DFT results

Crystal & Space group & System & Functional & Calculated direct band gap [eV] \\
\hline
LiPtScSi & F$\bar{4}$3m, No. 216 & (001)-plane biaxial strain: +2% & hybrid DFT (HSE06) & 1.973 \\